DFT results

At the r2SCAN level, Ni at the fcc Cu Σ7 (321)[-111] symmetric tilt GB (solute on the Cu site 3.5 Å away from the interface plane, boundary area of 0.96 nm² per solute atom) (remark: this method missed its lab check) shows an E_seg relative to a substitutional site in bulk Cu (negative if bound) of 0.05 eV.